Simulation summary

| Formula | Symmetry | Case | Method | Remark | Result |
|---|---|---|---|---|---|
| NH₃* + F* → NH₂* + HF* on the Si-terminated (021) surface of ZrSi₂, indexed with axes c < a < b | - | - | harmonic transition-state theory on r²SCAN+rVV10//rev-vdW-DF2 | the same calculation in rev-vdW-DF2 missed its lab check on barriers | log10(kf/s⁻¹) at 200 °C, per site at unit coverages 2.3; log10(kf/s⁻¹) at 300 °C, per site at unit coverages 4.1; log10(kf/s⁻¹) at 400 °C, per site at unit coverages 5.4; log10 of the reverse rate constant in s⁻¹ at 300 °C, per site at unit coverages 8.0 |
| free-standing (011) slab of nonpolar orthorhombic (Pbcn) HfO₂ with 8 cation layers | - | H₂O adsorbed on both surfaces at 3 per 38 Å² each, indexed to lattice parameters 4.9, 5.7 and 5.2 Å | r²SCAN+rVV10 | not checked against measurements | mean interplanar spacing of cation planes 1 and 2 over both film surfaces, indexed from each surface inwards 1.905 Å; mean interplanar spacing of cation planes 2 and 3 over both film surfaces, indexed from each surface inwards 1.943 Å; mean interplanar spacing of cation planes 3 and 4 over both film surfaces, indexed from each surface inwards 1.931 Å; mean interplanar spacing of cation planes 4 and 5 over both film surfaces, indexed from each surface inwards 1.916 Å |
| Hf substituting for In near the a-HfO₂/a-In₃GaZn₂O₈ interface | - | 2.4 Å into the amorphous In3GaZn2O8 from interface 1, at a site bonded to 6 O, Fermi level at the VBM of amorphous In3GaZn2O8, against hcp Hf and tetragonal In | DFT-r2SCAN | one site in one model; not checked against measurements | formation energy, charge state +1 -6.97 eV |
| cubic RuAl (ruthenium monoaluminide) | No. 221 | V in solid solution, chemical potentials bounded by the elemental phases or spontaneous vacancy formation, competing compounds not considered | RPBE on r²SCAN geometries | the same calculation in r2SCAN missed its lab check; this route is in doubt | equilibrium activation energy Q for diffusion via Ru vacancies in the Ru-rich limit, measured from its lowest-energy site 5.09 eV; equilibrium activation energy for diffusion by the Al vacancy mechanism, relative to its most stable site (Ru-rich limit) 5.59 eV; equilibrium activation energy for diffusion by the Ru vacancy mechanism, relative to its most stable site (Al-rich limit) 1.86 eV; equilibrium activation energy Q for diffusion via Al vacancies in the Al-rich limit, measured from its lowest-energy site 7.43 eV |
| a single Fe adatom on W(110), with half a layer of O in threefold hollows (2×1) | - | including any reaction with the surface | r²SCAN+rVV10 | this method missed its lab check; it reacts with the surface, and a lower structure may well be missing | adatom binding energy Eb, free-atom reference (positive = bound) 3.53 eV |
| initially bare Ge(100), with buckled dimers (p(2×2)), then modified (added F: 9.4 per nm²) | - | recoil ejection of F from the surface, kick along the outward normal to the F atom, which has 1 F-Ge bond to the surface and is outermost, 1.28 nm² cell at 0 K | DFT-r2SCAN | - | d(F–Ge) for the bond to the surface before the kick 1.73 Å; atoms-in-molecules (AIM) charge on the kicked F before the impulse -0.63 e |
| first transition state in the aqueous cleavage of the Si-O bond of Si(CH2OH)(OH)2-OSiH3 (a cluster model of a low-k film or a silane's monolayer) by HF | - | 3 further explicit waters, etchant at 1 mol/L, associative path; at this point: Si-F forms | ωB97M-V/SMD//B3LYP-D4 | - | Wiberg bond order between the central Si and the leaving O 0.63; IAO atomic charge at the Si centre 1.79 e; leaving O atom charge (IAO) -1.03 e; WBI of the forming Si–F bond 0.23 |
| non-crystalline Ni₅Al₃ | - | melt-quenched, spin-polarised run started ferromagnetic | DFT-PBEsol | a learned potential made the glass | minimum Al–Al pair distance r_min 2.52 Å; smallest distance between aluminum and nickel atoms 2.21 Å; minimum Ni–Ni pair distance r_min 2.24 Å |
| non-crystalline In–Ga–Zn oxide with [In]:[Ga]:[Zn] = 5:1:6 | - | Zn atom (bonded to 4 O; 3.79 Å from the defect) at an O vacancy with one H 2.5 Å away (charge -1; as H on metal; the missing O was bonded to 3 In; the metals nearest to the vacant site are In at 1.9 Å, In at 2.2 Å, In at 2.4 Å, In at 2.5 Å and Ga at 3.6 Å) | DFT-r2SCAN | such values missed their lab check; a learned potential made the glass; it may ionize in a larger cell; metals trap two of the electrons, and in HSE06 such forms are almost never as stable as charge +1; includes a lasting rearrangement of the glass | ⁶⁷Zn quadrupolar coupling constant C_Q -14.0 MHz; electric field gradient asymmetry parameter 0.65 |
| hexagonal ZrB₂ (zirconium boride) | No. 191 | magnesium diffusing by the vacancy mechanism, replacing zirconium, with a zirconium-site vacancy as its partner | RPBE on r²SCAN geometries | not checked against measurements; may not be converged with the cell's size | vacancy–solute binding energy, positive for attraction -0.28 eV |
| Si₂H₆* dissociation into SiH₃SiH₂* and H* on Si-terminated CoSi₂(111) with 9.9 preadsorbed Cl atoms per nm² | - | A = 1.12 nm² | harmonic transition-state theory on optB88-vdW//rev-vdW-DF2 | the same calculation in rev-vdW-DF2 missed its lab check on clean surfaces' barriers; the layer has a lower arrangement that the search missed; the surface itself rearranges; the layer rearranges into a higher form than its reference, and a lower one may exist; may include a further rebuilding of the surface; a lower path may have been missed | log10(reaction probability per collision from the gas) at 300 °C, site blocking by the layer ignored -16.6 |
| Ga-Zn-O in the amorphous phase (Ga:Zn at. ratio 5:1) | - | O atom (of a hydroxyl; neighbours Ga at 1.82 Å (which has 4 O), Ga at 1.97 Å (6 O); H at 0.979 Å; 0.98 Å from the defect) at interstitial H (charge +1; as a hydroxyl; nearest metals Ga at 2.3 Å, Ga at 2.4 Å, Ga at 2.5 Å, Ga at 2.5 Å and Ga at 3.1 Å) | r²SCAN with half a core hole | such values missed their lab check; a learned potential made the glass | defect-induced shift of the same atom's O K-edge onset 2.00 eV; O K-edge XAS spectral centroid relative to that of the same atom in the absence of the defect 1.33 eV |
| bare Ru(0001) | - | surface Ru atom (bonded to 9 Ru, and to 2 C of the adsorbate; 0.1 Å above the adsorbate-free surface's top heavy atom) beside reacted Ru(EtCp)2 (rearranged), coverage 0.99 per nm² | RPBE ΔSCF on r²SCAN+rVV10 geometries | its lab check passed, but had no case like this; other products may be lower | Ru 3d5/2 core-level binding energy relative to EF (calibrated against one experimental peak) 279.72 eV; binding energy offset of the ruthenium 3d5/2 photoemission peak from the substrate's own peak -0.27 eV |
| gas-phase ligand exchange NiCl2 + Al(N(CH3)2)3 → Ni(N(CH3)2)Cl + Al(N(CH3)2)2Cl | - | - | PBE0-D3(BJ)//ωB97X-D3(BJ) | not checked against measurements | ΔH of reaction at 298 K -31.8 kJ mol⁻¹ |
| bare Cu(111) surface | - | O atom (in NO2; bonded to N, and to Cu of the surface; one of 2 alike) of reacted HNO3 (split into NO2 (on Cu) and OH (on Cu)), θ = 1.14 nm⁻² | r²SCAN ΔSCF on r²SCAN+rVV10 geometries | other products may be lower | O 1s core-level binding energy relative to EF (calibrated against one experimental peak) 531.57 eV |
| bare monoclinic ZrO2(-111) | - | surface O atom (bonded to 2 Zr, and to B of the adsorbate; level with the adsorbate-free surface's top heavy atom) beside intact adsorbed BCl3, coverage 0.75 per nm² | r²SCAN ΔSCF on r²SCAN+rVV10 geometries | its lab check passed, but had no case like this | O 1s binding energy (referenced to the vacuum level of the adsorbate-free surface, calibrated to one measured line) 535.97 eV; binding energy offset of the oxygen 1s photoemission peak from the substrate's own peak 0.82 eV; initial-state O 1s chemical shift referenced to the substrate signal -0.02 eV; ΔBE_final(O 1s) vs. substrate peak 0.84 eV |
| glassy MgSiO₃ | - | one H2O molecule, at one cell's bottleneck, in a ring of 1 Mg, 5 Si and 6 O atoms, centred 1.23 Å from the nearest atom of the undisturbed glass, closest contact H to O 1.51 Å | r²SCAN on r²SCAN+rVV10 geometries | not checked against measurements; a learned potential made the glass; bonds of the glass change; for the intact gas, which may also react with the glass; one of the path's saddles is unconfirmed, so the barrier may be too low; a lower path may be missing | percolation barrier for permeation through the glass, measured from the free gas 1.21 eV; overall diffusion barrier along the optimal minimum-energy path (MEP) through the glass, referenced to the lowest-energy site 2.58 eV |
| interstitial H in the near-interface region of the Si₃N₄/GaN(11̄00) system | - | 2.2 Å into GaN from interface 2, charge +1 configuration bonded to 1 N, charge -1 configuration bonded to 3 Ga | DFT-r2SCAN | one site in one model; its rebonding leaves an atom further out short of a bond; the defect moves or rebonds away from this site; the H stays a proton, with its electrons on the stack's own atoms; the same calculation in HSE06 missed its lab check | U_eff (q = 0) -0.48 eV |
| nitrogen dangling bond with two Ga neighbours and one Al neighbour plus an added F atom, near the interface of Si₃N₄ grown on the polar faces of Al₀.₂₅Ga₀.₇₅N | - | 1.0 Å deep in Al₀.₂₅Ga₀.₇₅N, interface 2, N-face (0001̄) Al₀.₂₅Ga₀.₇₅N/Si₃N₄ | DFT-HSE06 | one site in one model; the passivant doesn't stay bonded at the defect; the defect moves or rebonds away from this site; its depth differs with its charge; this method missed its lab check | A_iso(14N) of the atom with the highest spin population, q = -1 28.0 MHz |
| Zr(NMe2)4 adsorbed on Si0.5Ge0.5(100)-(2×1), with one Cl on each dimer atom | - | coverage 0.82 per nm², reacted: split into ZrC6H18N3Cl (with Cl from the surface, unbound) and C2H6N (on Si), 1 Zr-N bond opened | r²SCAN+rVV10 | not checked against measurements; one random arrangement of the alloy; other products may be lower | reactive adsorption energy from the gas (negative if exothermic) -1.73 eV |
| gaseous W(NtBu)(NMe2)2 | - | name: (tert-butylimido)bis(dimethylamido)tungsten | binary-encounter-Bethe (BEB) theory on G0W0 levels//ωB97X-D3(BJ) | not checked against measurements | ionization rate constant Kiz for Maxwellian electrons at Te = 2 eV 3.6e-15 m³/s; ionization rate constant Kiz for Maxwellian electrons at Te = 3 eV 1.6e-14 m³/s; ionization rate constant Kiz for Maxwellian electrons at Te = 5 eV 7.3e-14 m³/s; ionization rate constant Kiz for Maxwellian electrons at Te = 10 eV 3.1e-13 m³/s |
| monoclinic gallium sesquioxide | - | complex of indium on the gallium site and silicon on the gallium site (In_Ga–Si_Ga), net charge +1, at one Ga lattice position having 6 O atoms 1.94 to 2.07 Å away and another having 4 O atoms 1.84 to 1.87 Å away | DFT-r2SCAN | - | QTAIM charge of a single O atom 0.9 Å away from the defect centre -1.48 e; QTAIM charge of a single O atom 2.2 Å away from the defect centre -1.48 e; QTAIM charge of a single O atom 2.3 Å away from the defect centre -1.29 e; QTAIM charge of a single O atom 2.4 Å away from the defect centre -1.30 e; q_Bader(Ga) for one atom 2.8 Å from the defect center (lower of 2 distinct values at this distance) 1.92 e; q_Bader(Ga) for one atom 2.8 Å from the defect center (higher of 2 distinct values at this distance) 2.00 e |
| O-vacancy defect near the Hf₀.₅Zr₀.₅O₂(100) (orthorhombic)/SiO₂ (amorphous) interface | - | 0.3 Å into the orthorhombic Hf0.5Zr0.5O2 from interface 2, total charge 0, reaction: the O vacancy + H2 → 2 H on its cations | DFT-HSE06 | one path at one site in one model; an end point may not be fully relaxed; not checked against measurements | energy of the initial state with respect to the neutral site plus free H₂ 0.03 eV; transition-state energy, ETS, with the bare neutral site and H₂ in the gas phase as the energy zero 0.96 eV; FS energy referenced to the separated reactants, neutral site and gas-phase H₂ -0.46 eV |
| trigonal Ta₂N (tantalum heminitride) | No. 162 | V_N–B complex, most stable of the inequivalent N sites, B next to 6 Ta, N vacancy formation counted, references α-rhombohedral B and pure N | RPBE on rescaled r²SCAN geometries | not checked against measurements | dissolution energy neglecting zero-point vibrations 0.71 eV |
| solid C6H12BNO3 (SMILES C1C[N+]23CCO[B-]2(O1)OCC3) | - | molecular crystal, space group Pca21, 4 formula units per primitive cell | rev-vdW-DF2 | this method missed its lab check on differences between like compounds; probably too high, as the crystal has no thermal expansion or disorder | entropy change on sublimation at 298 K and 1 bar 197 J/(mol K) |
| oxidation reaction of Ge(OH)₃-SiH₃ (cluster representation of SiGe) at its Ge–Si bond with the aqueous H₂O₂/F⁻ system | - | 3 more explicit waters, c(etchant) = 1 mol/L, etchant preassembled, oxidation in multiple steps | ωB97M-V/SMD//B3LYP-D4 | this method missed its lab check | electronic energy of the third intermediate relative to the separated reactants (with the bond broken and nothing in its place) -114.2 kJ/mol; Eel(TS4, Si–F cleavage) − Eel(separated reactants) -60.8 kJ mol⁻¹; electronic energy of the fourth intermediate relative to the separated reactants (with the bond broken and nothing in its place) -79.9 kJ/mol; electronic energy of the fifth transition state relative to the separated reactants (Ge-O forms, O-O breaks and H transfer) -10.1 kJ/mol; Eel(product complex) − Eel(separated reactants) -520.1 kJ mol⁻¹ |
| the reaction MoF6* → MoF5* + F* on Si-terminated Mo3Si(110) precovered with 7.4 Cl per nm² | - | 1.35 nm² cell | rev-vdW-DF2 | this method missed its lab check on clean surfaces' barriers; the layer rearranges into a higher form than its reference, and a lower one may exist | activation energy from the adsorbed reactant 0.16 eV |
| reaction MoCp2* → Mo(Cp)* + (Cp)* on Si-terminated Mo5Si3(110) | - | - | RPBE//rev-vdW-DF2 | this method puts whole depositions too far uphill | surface reaction energy ΔE, each adsorbate in its own cell -0.59 eV |
| gaseous IrCp(N2) | - | name: (cyclopentadienyl)(dinitrogen)iridium | G0W0@ωB97X-D3(BJ)//ωB97X-D3(BJ) | not checked against measurements | binding energy of the occupied level numbered 7 from the HOMO, degenerate sets counted once 10.6 eV; binding energy of the occupied level numbered 8 from the HOMO, degenerate sets counted once 10.8 eV; binding energy of the occupied level numbered 9 from the HOMO, degenerate sets counted once 13.5 eV; binding energy of the occupied level numbered 10 from the HOMO, degenerate sets counted once 13.5 eV; binding energy of the occupied level numbered 11 from the HOMO, degenerate sets counted once 13.9 eV; binding energy of the occupied level numbered 12 from the HOMO, degenerate sets counted once 14.3 eV |
| zinc-blende gallium monoarsenide | No. 216 | complex of carbon on the arsenic site and tellurium on the arsenic site (C_As–Te_As), charge 0, Cs symmetry, local vibrational mode: the 3rd highest of 3, mainly a stretch of Ga-C | RPBE at r²SCAN's lattice | - | harmonic vibrational frequency (64-site supercell, single k-point) 548 cm⁻¹ |
| the reaction TiCpCl3* → TiCpCl2* + Cl* on Si-terminated C54-TiSi2(111) precovered with 17.6 Ti per nm² | - | 1.36 nm² cell | r²SCAN+rVV10//rev-vdW-DF2 | the same calculation in rev-vdW-DF2 missed its lab check on clean surfaces' barriers; the program warned about an electronic state; an adsorbed state may be short-lived; it may split as it lands | activation energy from the adsorbed reactant 0.09 eV |
| Ge–Si bond oxidation in Ge(OH)₃-SiH₃ (SiGe cluster model) by aqueous H₂SO₅ | - | 3 more explicit waters, c(etchant) = 1 mol/L, etchant preassembled, oxidation in multiple steps | ωB97M-V/SMD//B3LYP-D4 | this method missed its lab check | G_rel of the reactant complex (RC) at 25 °C, with the infinitely separated reactants set to zero 7.1 kJ mol⁻¹; Gibbs energy of the first transition state relative to the separated reactants (Si-O forms, Ge-Si breaks and 2 H transfers, 25 °C) 70.1 kJ/mol; G(intermediate) − G(separated reactants) at 25 °C (bond cleaved, no new bond in its place) -34.0 kJ mol⁻¹; Gibbs energy of the second transition state relative to the separated reactants (Ge-O forms, O-O breaks and 2 H transfers, 25 °C) 35.0 kJ/mol; ΔG of the product complex vs. separated reactants (25 °C) -437.6 kJ mol⁻¹ |